Calculated properties

orpiment (As2S3), Te_S (site 1 of 3), 1 in every 24 substituted by rVV10 (remark: doubtful: the cell isn't fully relaxed) -> substitution energy 0.52 eV
Mo2W2S5Se3 in Cm, no. 8, Sb_S (site 5 of 5), 10% Sb-doped by LDA (remark: doubtful: the moment doesn't fit the electron count, so bands are partly filled on this k-mesh) -> total spin moment per cell 0.667 μB, largest on-site spin moment 0.136 μB
Hf3S2Se2Te2 in C2, no. 5, 2D slab, 1-layer-thick film by rev-vdW-DF2 -> m_e* 0.33 m_0
Rb2KTa3O9 in P3m1 by GGA-PBEsol (remark: doubtful) -> hole conductivity effective mass (directional harmonic mean) 1.438 m_0
Sn2TiZr2Se10 in P3m1, no. 156 by HSE06+D3(BJ) -> calculated widest gap in the density of states around E_F 0.776 eV, calculated E_LUMO − E_HOMO 0.776 eV
CdCsBrCl2 in P4/mmm, no. 123 by r²SCAN (remark: doubtful: the cell and its end members may not have kept one structure) -> enthalpy of mixing ΔH_mix from the Pm-3m end members CsCdCl3 and CsCdBr3 6.071 meV atom⁻¹
Al2Ga2Co3 in R-3m, no. 166, (0001)-oriented surface, 6.4 Å thick film by HISS (remark: doubtful) -> vacuum work function 4.63 eV
LaNiSiN in P4/nmm, (100) surface, 5.7 Å film by r²SCAN -> calculated band gap 0.00 eV
V4Pt5Pd in P4/mmm, Ir substituting for Pt (site 3 of 3), 10% Ir by r²SCAN -> a-axis length 2.705 angstrom, unit cell dimension c 19.42 angstrom, doped-site bond distance d_avg, averaged over the 12 nearest neighbours 2.688 angstrom, ΔV/V (per-atom volumes) -0.311 %
BeNaP in P4/nmm, no. 129, (100)-oriented surface, 11.2 Å thick film by WC -> E_vac − E_VBM 3.65 eV
Pd2PtLa2 in Immm, no. 71, (010)-oriented surface, 13.3 Å thick film by r²SCAN -> average nearest-neighbor distance 2.815 angstrom, separation of the film's two opposite outermost atomic planes 12.99 angstrom, shortest interatomic contact 2.657 angstrom
Al4CdP4Se in R3m, no. 160, Al_P× (site 1 of 4), 40-site supercell, all Δμ = 0 relative to the elemental phases by GGA-PBEsol (remark: doubtful) -> defect formation energy 3.51 eV
Pd3Te2 in Ibam, no. 72 by PBEsol+DMFT -> largest paramagnetic-state d-shell local moment at long times 0.025 μB, max. d-shell μ_inst 0.734 μB, quasiparticle mass enhancement 1/Z 1.042
Ag2PdF6 in P-31m, no. 162, V_F×, 27-atom simulation cell by HSE -> calculated widest gap in the density of states around E_F 1.690 eV, calculated E_LUMO − E_HOMO 1.690 eV, total spin moment per cell 1 μB, largest on-site spin moment 0.643 μB
Pd2LaSbP in Cmme, no. 67, Li_Pd (5-fold site), 1 in every 12 substituted by r²SCAN -> a-axis length 6.407 angstrom, b-axis length 6.414 angstrom, unit cell dimension c 10.00 angstrom, doped-site bond distance d_avg, averaged over the 5 nearest neighbours 2.531 angstrom, ΔV/V (per-atom volumes) 0.080 %
HfGe2 in P6222, (0001) surface, 11.6 Å film by r²SCAN+SOC (remark: doubtful) -> density of states within about 0.2 eV of the Fermi energy 0.467 states/eV per atom